Simulation summary

Q: What does r2SCAN meta-GGA give for AlB2-type TiB2 (P6/mmm) (substrate: TiN(111))?
A: The epitaxial strain on TiN(111) (best simple match) is 1.1 %, the epitaxial strain on TiN(111) at the optimal symmetry-conserving lattice match is 1.1 %, the in-plane strain for the best simple symmetry-conserving match to (111)-oriented TiN is 1.1 % and the minimum matching area on TiN(111) within 2% lattice mismatch is 8.00 Å².